Compound  Space group  System  Theory  Remark  Result
PbGeTe$_{6}$  P4/mmm  +2.4% (110) biaxial strain, out-of-plane dimension fixed  r2SCAN meta-GGA  -  mean distance to the nearest neighbour 3.198 Å; shortest distance from Te to its first shell of neighbours 3.198 Å; longest distance from Te to its first shell of neighbours 3.259 Å
BaSrMnO4  I4mm  -  HSE06 hybrid DFT  -  magnetic moment 0.0 μB per atom
Mg$_{3}$Cd$_{4}$Se$_{7}$  R3m  -  DFT (PBEsol)  -  lowest optical phonon at the zone centre (negative if imaginary) 20.14 cm⁻¹
CSe2  P42/mnm  at 0.5 GPa  rVV10  -  calculated band gap 1.7 eV
In$_{3}$Ga$_{2}$AlP$_{6}$  Pm  pressurized to 1.5 GPa  GLLB-SC  -  hole mass (harmonic mean over directions) 0.288 m_e
HfTa6P4  P-6m2  -  HSE06 hybrid DFT  without LO-TO splitting  highest zone-center phonon 462 cm⁻¹
BaBi$_{2}$  C2/m  -  BLYP  doubtful  density of states within about 0.2 eV of the Fermi level 0.442 states/eV per atom
Pt$_{2}$CoRu$_{5}$Al$_{8}$  I4/mmm  +2% (100) biaxial strain, out-of-plane dimension fixed  r2SCAN meta-GGA  -  density of states within about 0.4 eV of the Fermi level 0.470 states/eV per atom; energy relative to the unstrained cell 15.95 meV/atom; mean in-plane stress, positive in tension 9.261 GPa
ScTiMn4  P4/mmm  -  DFT (PBEsol)  -  volume 13 Å³ per atom
SnSi$_{6}$C$_{3}$Ge$_{4}$  Imm2  -  r2SCAN meta-GGA  -  formation energy 0.3 eV per atom
La$_{4}$AlGa$_{3}$O$_{12}$  P-1  -  DFT (PBEsol)  -  calculated smallest direct gap 4.223 eV
NaAuF4  P4/mmm  -  optB88-vdW  -  density of states within about 0.2 eV of the Fermi level 0.164 states/eV per atom
Ga$_{5}$P$_{3}$As$_{2}$  C2  under biaxial strain of -1% in the (010) plane  r2SCAN meta-GGA  -  hole mass (harmonic mean over directions) 0.201 m_e; energy relative to the unstrained cell 1.879 meV/atom; mean in-plane stress, positive in tension -1.403 GPa
In$_{2}$Al$_{3}$As$_{3}$Sb$_{2}$  Imm2  under biaxial strain of +1% in the (001) plane  PET-OMat-S (machine-learned potential)  -  volume 29 Å³ per atom
1T''-VTe$_{2}$  C2/m  -  rev-vdW-DF2  -  volume 24 Å³ per atom
KInF$_{3}$  R-3  -  DFT (PBEsol)  -  elastic constant C13 22.50 GPa; elastic constant C33 38.17 GPa; elastic constant C44 8.74 GPa; Poisson's ratio (Hill average) 0.365; longitudinal speed of sound in a polycrystal 3.535 km/s; transverse speed of sound in a polycrystal 1.627 km/s